According to HSE06 hybrid DFT, cubic LaAu3O4 [No. 223] has a calculated VBM–CBM gap of 0.00 eV.
According to HSE06 hybrid DFT, tetragonal Pb2Mo2NO5 [No. 123] has a N(E) within ~0.2 eV of E_F of 0.205 states/eV per atom.
At the r2SCAN meta-GGA level, tetragonal Eu2InBi5 [No. 139] (remark: not the ground state) shows a mean atomic volume of 30.6 Å^3/atom.
According to PET-OMat-S (machine-learned potential), monoclinic Co2Fe4Ni3 [No. 12] has a mean atomic volume of 11.2 Å^3/atom.
At the SCAN level, tetragonal scheelite BiVO4 shows a formation energy from the elements of -2.11 eV per atom.
According to HSEsol, La4Ni3PtO10 [P-1] (-2% biaxial strain in the (001) plane) has a maximum local spin moment of 1.709 Bohr magnetons.
At the DFT (PBEsol) level, tetragonal Na2AlH5 [No. 123] (+3.6% (110) biaxial strain) shows an E_onset (α = 10 μm⁻¹) of 4.469 eV, a reflectance (589 nm) of 9.943 %, a real refractive index (589 nm) of 1.921, an optical constant k at λ = 589 nm of 0.002, a real refractive index (193 nm) of 2.136 and an optical constant k at λ = 193 nm of 1.767.
At the PET-OMAD-S (machine-learned potential) level, tetragonal ordered Mg0.4Hg0.6S [No. 119] shows a formation energy from the elements of -0.68 eV per atom.
According to PET-OMat-S (machine-learned potential), tetragonal CaFeSb2 [No. 129] (at 1 GPa) has a mean atomic volume of 23.2 Å^3/atom.
According to v2-sregTM, monoclinic MnGeSe4 [No. 10] (FM state) has a total magnetic moment per atom of 0.46 Bohr magnetons per atom.
According to rSCAN, Ba3GeTe4 [P4/mmm] has an E_onset (α = 10 μm⁻¹) of 1.366 eV, a reflectance (589 nm) of 15.53 %, a real refractive index (589 nm) of 1.945, an optical constant k at λ = 589 nm of 0.733, a real refractive index (193 nm) of 1.673 and an optical constant k at λ = 193 nm of 1.771.
At the PET-MAD-S 1.6 (machine-learned potential) level, tetragonal Y5Cu4Ga [No. 123] (+2.4% [001] uniaxial strain) shows a mean atomic volume of 21.3 Å^3/atom.
According to TM, orthorhombic GeAs2S2Te2 [No. 25] (remark: doubtful: it includes the strain energy of another functional's geometry) has a formation energy from the elements of 0.02 eV per atom.
At the MS-PBEl level, Pb5SnS5Se [Pm] (-2% uniaxial strain along [100]) shows a mean atomic volume of 27.1 Å^3/atom.
According to rVV10, trigonal TiVSn2S8 [No. 164] has a total magnetic moment per atom of 0.08 Bohr magnetons per atom.
At the DFT-LDA level, monoclinic AgH4C2N3Te2 [No. 14] shows an electron effective mass m* of 1.41 m_e.